DFT results

DFT-HSE06 run on CoHf(BO3)2 (R-3) finished: formation enthalpy = -2.65 eV atom⁻¹
r2SCAN+rVV10 run on (110)-oriented GaInAs2 surface (F-43m) finished: surface energy = 0.72 J/m^2
DFT-r2SCAN run on TlSc2B3 (P-6m2) finished: total magnetic moment per atom = 0.00 μB/atom
RPBE run on (111)-oriented Pd7Te surface (Fm-3m) finished: H adsorption energy (RPBE) = -0.42 eV
r2SCAN+rVV10 run on LiHf2S4 (Fd-3m) finished: ρ_calc = 5.72 g cm⁻³, formation energy ΔEcp relative to the most competing phases = 9 meV/atom, atomisation energy per atom = 5.67 eV atom⁻¹, density of states at the Fermi energy = 0.48 per eV per atom
DFT-HSE06 run on Cs2LiY3Se6 (P321) finished: calculated E_gap = 2.76 eV
DFT-r2SCAN run on Ru4BaP3 (P4/mmm) finished: shear modulus of elasticity = 52 GPa, E = 136 GPa
DFT-r2SCAN run on PdW3 (P4/nmm) finished: formation enthalpy = 0.09 eV atom⁻¹